Computed values

Task: estimate the r2SCAN result for CaNiRuGe$_2$ in I-4m2.
Answer: Ca 3d projected DOS at the Fermi level (states/eV per Ca atom) 0.21, Ni 3d projected DOS at the Fermi level (states/eV per Ni atom) 0.25, Ru 4d projected DOS at the Fermi level (states/eV per Ru atom) 0.52, Ge 4s projected DOS at the Fermi level (states/eV per Ge atom) 0.035 and Ge 4p projected DOS at the Fermi level (states/eV per Ge atom) 0.19

Q: What does r2SCAN give for PrRhC2 in Amm2?
A: The Pr 5d projected DOS at the Fermi level (states/eV per Pr atom) is 0.21, the Rh 4d projected DOS at the Fermi level (states/eV per Rh atom) is 0.25 and the C 2p projected DOS at the Fermi level (states/eV per C atom) is 0.089.

Task: estimate the r2SCAN+rVV10 result for Ba3Au2Sb2 in C2/m.
Answer: Ba 5d projected DOS at the Fermi level (states/eV per Ba atom) 0.46, Au 5d projected DOS at the Fermi level (states/eV per Au atom) 0.056, Sb 5s projected DOS at the Fermi level (states/eV per Sb atom) 0.044 and Sb 5p projected DOS at the Fermi level (states/eV per Sb atom) 0.70

Q: What does r2SCAN give for Hf$_2$Ta$_3$Si$_4$ in P2$_1$/c?
A: The Hf 5d projected DOS at the Fermi level (states/eV per Hf atom) is 0.38, the Ta 5d projected DOS at the Fermi level (states/eV per Ta atom) is 0.46 and the Si 3p projected DOS at the Fermi level (states/eV per Si atom) is 0.076.

Task: estimate the r2SCAN result for GdPt in Pnma.
Answer: Gd 5d projected DOS at the Fermi level (states/eV per Gd atom) 0.66, Gd 4f projected DOS at the Fermi level (states/eV per Gd atom) 0.026 and Pt 5d projected DOS at the Fermi level (states/eV per Pt atom) 0.11

Q: What does r2SCAN give for Hf$_8$Rh$_2$O in C2/m?
A: The Hf 5d projected DOS at the Fermi level (states/eV per Hf atom) is 0.84, the Rh 4d projected DOS at the Fermi level (states/eV per Rh atom) is 0.38 and the O 2p projected DOS at the Fermi level (states/eV per O atom) is 0.055.

Task: estimate the r2SCAN result for Sc$_5$Ni$_4$Al in P4/mmm.
Answer: Sc 3d projected DOS at the Fermi level (states/eV per Sc atom) 0.55, Ni 3d projected DOS at the Fermi level (states/eV per Ni atom) 0.48 and Al 3p projected DOS at the Fermi level (states/eV per Al atom) 0.27

Task: estimate the r2SCAN+rVV10 result for Ba$_2$LaIn$_2$Sb$_4$ in C2/m.
Answer: Ba 5d projected DOS at the Fermi level (states/eV per Ba atom) 0.38, La 5d projected DOS at the Fermi level (states/eV per La atom) 0.67, La 4f projected DOS at the Fermi level (states/eV per La atom) 0.062, In 5s projected DOS at the Fermi level (states/eV per In atom) 0.32, In 5p projected DOS at the Fermi level (states/eV per In atom) 0.15 and Sb 5s projected DOS at the Fermi level (states/eV per Sb atom) 0.016

Q: What does r2SCAN give for Sc2Ni3Pd3 in Pmmm?
A: The Sc 3d projected DOS at the Fermi level (states/eV per Sc atom) is 0.31, the Ni 3d projected DOS at the Fermi level (states/eV per Ni atom) is 1.20 and the Pd 4d projected DOS at the Fermi level (states/eV per Pd atom) is 0.36.

Q: What does r2SCAN give for EuIr$_2$Ge$_2$ in I4/mmm?
A: The Eu 5d projected DOS at the Fermi level (states/eV per Eu atom) is 0.32, the Eu 4f projected DOS at the Fermi level (states/eV per Eu atom) is 0.98, the Ir 5d projected DOS at the Fermi level (states/eV per Ir atom) is 0.26, the Ge 4s projected DOS at the Fermi level (states/eV per Ge atom) is 0.027 and the Ge 4p projected DOS at the Fermi level (states/eV per Ge atom) is 0.15.

Q: What does r2SCAN give for Y2MgGa2 in P4/mbm?
A: The Y 4d projected DOS at the Fermi level (states/eV per Y atom) is 0.86, the Ga 4s projected DOS at the Fermi level (states/eV per Ga atom) is 0.015 and the Ga 4p projected DOS at the Fermi level (states/eV per Ga atom) is 0.44.

Task: estimate the r2SCAN+rVV10 result for Tl$_2$Sn$_3$Se$_6$ in C2/m.
Answer: Tl 6s projected DOS at the Fermi level (states/eV per Tl atom) 0.070, Tl 6p projected DOS at the Fermi level (states/eV per Tl atom) 0.30, Sn 5s projected DOS at the Fermi level (states/eV per Sn atom) 0.55, Sn 5p projected DOS at the Fermi level (states/eV per Sn atom) 0.033 and Se 4p projected DOS at the Fermi level (states/eV per Se atom) 0.52

Q: What does r2SCAN give for La$_8$Co$_2$N in C2/m?
A: The La 5d projected DOS at the Fermi level (states/eV per La atom) is 0.80, the La 4f projected DOS at the Fermi level (states/eV per La atom) is 0.085, the Co 3d projected DOS at the Fermi level (states/eV per Co atom) is 0.50 and the N 2p projected DOS at the Fermi level (states/eV per N atom) is 0.10.

Q: What does r2SCAN+rVV10 give for MnNbS$_4$ in C2/m?
A: The Mn 3d projected DOS at the Fermi level (states/eV per Mn atom) is 0.35, the Nb 4d projected DOS at the Fermi level (states/eV per Nb atom) is 0.73 and the S 3p projected DOS at the Fermi level (states/eV per S atom) is 0.19.

Task: estimate the r2SCAN result for ZrTiPd in Amm2.
Answer: Zr 4d projected DOS at the Fermi level (states/eV per Zr atom) 1.42, Ti 3d projected DOS at the Fermi level (states/eV per Ti atom) 1.18 and Pd 4d projected DOS at the Fermi level (states/eV per Pd atom) 0.29

Q: What does r2SCAN give for VPdB in Cmcm?
A: The V 3d projected DOS at the Fermi level (states/eV per V atom) is 1.38, the Pd 4d projected DOS at the Fermi level (states/eV per Pd atom) is 0.37 and the B 2p projected DOS at the Fermi level (states/eV per B atom) is 0.077.

Task: estimate the r2SCAN result for ScPtCu$_4$ in F-43m.
Answer: Sc 3d projected DOS at the Fermi level (states/eV per Sc atom) 1.53, Pt 5d projected DOS at the Fermi level (states/eV per Pt atom) 0.17 and Cu 3d projected DOS at the Fermi level (states/eV per Cu atom) 0.24

Q: What does r2SCAN give for SrMgGa$_2$ in Pnma?
A: The Sr 4d projected DOS at the Fermi level (states/eV per Sr atom) is 0.48, the Ga 4s projected DOS at the Fermi level (states/eV per Ga atom) is 0.028 and the Ga 4p projected DOS at the Fermi level (states/eV per Ga atom) is 0.49.

Q: What does r2SCAN give for L12 Mn$_3$Ir?
A: The Mn 3d projected DOS at the Fermi level (states/eV per Mn atom) is 0.32 and the Ir 5d projected DOS at the Fermi level (states/eV per Ir atom) is 0.23.

Q: What does r2SCAN give for Sc$_3$PtGa$_3$Ge$_2$ in P-62m?
A: The Sc 3d projected DOS at the Fermi level (states/eV per Sc atom) is 0.80, the Pt 5d projected DOS at the Fermi level (states/eV per Pt atom) is 0.41, the Ga 4s projected DOS at the Fermi level (states/eV per Ga atom) is 0.092, the Ga 4p projected DOS at the Fermi level (states/eV per Ga atom) is 0.27, the Ge 4s projected DOS at the Fermi level (states/eV per Ge atom) is 0.066 and the Ge 4p projected DOS at the Fermi level (states/eV per Ge atom) is 0.15.

Q: What does r2SCAN give for Hf3ZrAg2 in P4mm?
A: The Hf 5d projected DOS at the Fermi level (states/eV per Hf atom) is 0.33, the Zr 4d projected DOS at the Fermi level (states/eV per Zr atom) is 0.38 and the Ag 4d projected DOS at the Fermi level (states/eV per Ag atom) is 0.029.

Q: What does r2SCAN give for Sc$_3$Pt$_2$Ga in P4/mmm?
A: The Sc 3d projected DOS at the Fermi level (states/eV per Sc atom) is 0.50, the Pt 5d projected DOS at the Fermi level (states/eV per Pt atom) is 0.23, the Ga 4s projected DOS at the Fermi level (states/eV per Ga atom) is 0.042 and the Ga 4p projected DOS at the Fermi level (states/eV per Ga atom) is 0.25.

Task: estimate the r2SCAN result for Ba6ON2F3 in C2/m.
Answer: Ba 5d projected DOS at the Fermi level (states/eV per Ba atom) 0.39, O 2p projected DOS at the Fermi level (states/eV per O atom) 0.008, N 2p projected DOS at the Fermi level (states/eV per N atom) 0.015 and F 2p projected DOS at the Fermi level (states/eV per F atom) 0.008

Q: What does r2SCAN give for CoGe in C2/m?
A: The Co 3d projected DOS at the Fermi level (states/eV per Co atom) is 0.96, the Ge 4s projected DOS at the Fermi level (states/eV per Ge atom) is 0.080 and the Ge 4p projected DOS at the Fermi level (states/eV per Ge atom) is 0.13.

Task: estimate the r2SCAN result for CaY$_3$Ir$_8$ in R3m.
Answer: Ca 3d projected DOS at the Fermi level (states/eV per Ca atom) 0.16, Y 4d projected DOS at the Fermi level (states/eV per Y atom) 0.37 and Ir 5d projected DOS at the Fermi level (states/eV per Ir atom) 0.88

Q: What does r2SCAN give for Ba$_2$Mg$_4$GaSi$_3$ in P-4m2?
A: The Ba 5d projected DOS at the Fermi level (states/eV per Ba atom) is 0.40, the Ga 4s projected DOS at the Fermi level (states/eV per Ga atom) is 0.15, the Ga 4p projected DOS at the Fermi level (states/eV per Ga atom) is 0.78 and the Si 3p projected DOS at the Fermi level (states/eV per Si atom) is 0.76.

Q: What does r2SCAN give for La$_2$Mg$_4$NiRh in Amm2?
A: The La 5d projected DOS at the Fermi level (states/eV per La atom) is 1.08, the La 4f projected DOS at the Fermi level (states/eV per La atom) is 0.11, the Ni 3d projected DOS at the Fermi level (states/eV per Ni atom) is 0.40 and the Rh 4d projected DOS at the Fermi level (states/eV per Rh atom) is 0.34.

Task: estimate the r2SCAN result for Y$_2$TiAu$_3$Al$_4$ in P-4m2.
Answer: Y 4d projected DOS at the Fermi level (states/eV per Y atom) 0.55, Ti 3d projected DOS at the Fermi level (states/eV per Ti atom) 1.49, Au 5d projected DOS at the Fermi level (states/eV per Au atom) 0.091 and Al 3p projected DOS at the Fermi level (states/eV per Al atom) 0.30

Task: estimate the r2SCAN result for Sr$_2$Pd$_3$Zn$_6$ in P-62m.
Answer: Sr 4d projected DOS at the Fermi level (states/eV per Sr atom) 0.51, Pd 4d projected DOS at the Fermi level (states/eV per Pd atom) 0.14 and Zn 3d projected DOS at the Fermi level (states/eV per Zn atom) 0.006

Task: estimate the r2SCAN result for YMg$_{10}$Ag$_2$ in Fmmm.
Answer: Y 4d projected DOS at the Fermi level (states/eV per Y atom) 2.02 and Ag 4d projected DOS at the Fermi level (states/eV per Ag atom) 0.037

Q: What does r2SCAN give for Nb$_2$V$_3$Ga in P6$_3$/mmc?
A: The Nb 4d projected DOS at the Fermi level (states/eV per Nb atom) is 0.87, the V 3d projected DOS at the Fermi level (states/eV per V atom) is 1.25, the Ga 4s projected DOS at the Fermi level (states/eV per Ga atom) is 0.023 and the Ga 4p projected DOS at the Fermi level (states/eV per Ga atom) is 0.21.

Q: What does r2SCAN give for ordered Ta$_{0.5}$Nb$_{0.5}$C in R-3m?
A: The Ta 5d projected DOS at the Fermi level (states/eV per Ta atom) is 0.37, the Nb 4d projected DOS at the Fermi level (states/eV per Nb atom) is 0.58 and the C 2p projected DOS at the Fermi level (states/eV per C atom) is 0.15.